compound; space group; method; bulk modulus [GPa]
RbMgPO4; R-3; r2SCAN+rVV10; 68
BiOsS; P21/c; r2SCAN+rVV10; 147